DFT results

- barium zinc gallium germanide BaZnGa2Ge in Imm2, No. 44: DFT (r2SCAN) (remark: metallic, and in good metals electrons carry most of the heat) Pugh's ductility index (B/G) 1.53, longitudinal acoustic velocity 4.09 km/s, speed of sound (transverse waves) 2.42 km/s, average sound velocity 2.68 km/s, Debye temperature θ_D 285 K, theoretical minimum κ_L 0.63 W/(m·K)
- calcium arsenide Ca5As4 in Cmce, No. 64: r²SCAN+rVV10 Pugh's ductility index (B/G) 1.69, longitudinal acoustic velocity 5.01 km/s, speed of sound (transverse waves) 2.88 km/s, average sound velocity 3.20 km/s, Debye temperature θ_D 325 K, theoretical minimum κ_L 0.70 W/(m·K)
- double perovskite Ba2InNbO6: DFT (r2SCAN) Pugh's ductility index (B/G) 1.79, longitudinal acoustic velocity 6.38 km/s, speed of sound (transverse waves) 3.61 km/s, average sound velocity 4.01 km/s, Debye temperature θ_D 492 K, theoretical minimum κ_L 1.3 W/(m·K)
- yttrium nickel silicide Y2Ni3Si in P63/mmc, No. 194: DFT (r2SCAN) (remark: metallic, and in good metals electrons carry most of the heat) Pugh's ductility index (B/G) 1.92, longitudinal acoustic velocity 5.60 km/s, speed of sound (transverse waves) 3.10 km/s, average sound velocity 3.46 km/s, Debye temperature θ_D 413 K, theoretical minimum κ_L 1.1 W/(m·K)
- lithium oxide Li2O in Pnma, No. 62: DFT (r2SCAN) Pugh's ductility index (B/G) 1.59, longitudinal acoustic velocity 8.21 km/s, speed of sound (transverse waves) 4.80 km/s, average sound velocity 5.33 km/s, Debye temperature θ_D 808 K, theoretical minimum κ_L 2.6 W/(m·K)
- Mg4PdIn3 intermetallic in P4/mmm, No. 123: DFT (r2SCAN) (remark: metallic, and in good metals electrons carry most of the heat) Pugh's ductility index (B/G) 2.78, longitudinal acoustic velocity 3.87 km/s, speed of sound (transverse waves) 1.91 km/s, average sound velocity 2.14 km/s, Debye temperature θ_D 232 K, theoretical minimum κ_L 0.56 W/(m·K)
- Sr4LaMg5 in P4/mmm: DFT (r2SCAN) (remark: metallic, and in good metals electrons carry most of the heat) Pugh's ductility index (B/G) 1.65, longitudinal acoustic velocity 3.77 km/s, speed of sound (transverse waves) 2.18 km/s, average sound velocity 2.42 km/s, Debye temperature θ_D 218 K, theoretical minimum κ_L 0.42 W/(m·K)
- yttrium gold sulfide YAuS2 in Pnma, No. 62: DFT (r2SCAN) Pugh's ductility index (B/G) 3.49, longitudinal acoustic velocity 3.51 km/s, speed of sound (transverse waves) 1.60 km/s, average sound velocity 1.80 km/s, Debye temperature θ_D 186 K, theoretical minimum κ_L 0.45 W/(m·K)
- Ir6GaAl5 in Cmmm: DFT (r2SCAN) (remark: metallic, and in good metals electrons carry most of the heat) Pugh's ductility index (B/G) 2.21, longitudinal acoustic velocity 5.38 km/s, speed of sound (transverse waves) 2.86 km/s, average sound velocity 3.19 km/s, Debye temperature θ_D 399 K, theoretical minimum κ_L 1.1 W/(m·K)
- Pd3Pt3Zn2 intermetallic in Pmmm, No. 47: DFT (r2SCAN) (remark: metallic, and in good metals electrons carry most of the heat) Pugh's ductility index (B/G) 4.18, longitudinal acoustic velocity 4.26 km/s, speed of sound (transverse waves) 1.81 km/s, average sound velocity 2.05 km/s, Debye temperature θ_D 249 K, theoretical minimum κ_L 0.73 W/(m·K)
- barium gold zinc phosphide Ba3Au2Zn2P4 in P-3m1, No. 164: DFT (r2SCAN) (remark: metallic, and in good metals electrons carry most of the heat) Pugh's ductility index (B/G) 1.75, longitudinal acoustic velocity 4.13 km/s, speed of sound (transverse waves) 2.35 km/s, average sound velocity 2.61 km/s, Debye temperature θ_D 268 K, theoretical minimum κ_L 0.58 W/(m·K)
- Lu11Y5O24 in P1: DFT (r2SCAN) Pugh's ductility index (B/G) 2.21, longitudinal acoustic velocity 5.62 km/s, speed of sound (transverse waves) 2.99 km/s, average sound velocity 3.34 km/s, Debye temperature θ_D 410 K, theoretical minimum κ_L 1.1 W/(m·K)
- zinc manganese telluride Zn3MnTe4 in P-43m, No. 215: r²SCAN+rVV10 Pugh's ductility index (B/G) 2.40, longitudinal acoustic velocity 3.74 km/s, speed of sound (transverse waves) 1.94 km/s, average sound velocity 2.17 km/s, Debye temperature θ_D 210 K, theoretical minimum κ_L 0.45 W/(m·K)
- RbHS3 in P21, No. 4: r²SCAN+rVV10 Pugh's ductility index (B/G) 2.55, longitudinal acoustic velocity 3.12 km/s, speed of sound (transverse waves) 1.58 km/s, average sound velocity 1.77 km/s, Debye temperature θ_D 183 K, theoretical minimum κ_L 0.42 W/(m·K)
- Mg4Sb2O9 in P-1, No. 2: DFT (r2SCAN) Pugh's ductility index (B/G) 1.79, longitudinal acoustic velocity 7.30 km/s, speed of sound (transverse waves) 4.13 km/s, average sound velocity 4.59 km/s, Debye temperature θ_D 617 K, theoretical minimum κ_L 1.8 W/(m·K)
- scandium copper germanide Sc3Cu2Ge4 in C2/m, No. 12: DFT (r2SCAN) (remark: metallic, and in good metals electrons carry most of the heat) Pugh's ductility index (B/G) 1.85, longitudinal acoustic velocity 5.47 km/s, speed of sound (transverse waves) 3.07 km/s, average sound velocity 3.41 km/s, Debye temperature θ_D 395 K, theoretical minimum κ_L 0.98 W/(m·K)